Computed values

LiIrPtAl (space group F-43m); r2SCAN; intrinsic resistivity at 300 K: 2.3 micro-ohm cm
monoclinic ScI3Cl2 (space group C2/c); r2SCAN, of the electrons alone, at long wavelengths; Δn: 0.468; optical refractive index: 2.071
monoclinic Pb3GeO5 (space group P21); HSE06; theoretical energy band gap: 3.31 eV
hexagonal CsPbCO3F (space group P-6m2); crystal optics for second-harmonic generation (r2SCAN's bands, shifted to HSE06's gap); short-wavelength phase-matching limit of the SHG output: 304 nm; birefringence at 1064 nm: 0.129
rhombohedral Bi2CaLi4 (space group R-3m); Boltzmann transport at a constant relaxation time (r2SCAN's bands fitted to HSE06's, with spin-orbit coupling); Nv*K* for holes (p = 10²⁰ cm⁻³, T = 600 K): 1.6
rhombohedral AgGe3SbTe5 (space group R3m); r2SCAN+rVV10; ρ: 6.63 g cm⁻³; energy relative to competing phases: 33 meV per atom; cohesive energy: 3.12 eV atom⁻¹
tetragonal PbSrCs2F6 (space group I4/m); r2SCAN+rVV10; ρ: 5.24 g cm⁻³; cohesive energy: 4.42 eV atom⁻¹
tetragonal Ru2ThSi2 (space group I4/mmm); PBEsol; ρ: 9.63 g cm⁻³; electronic density of states at the Fermi level N(EF): 0.52 per eV per atom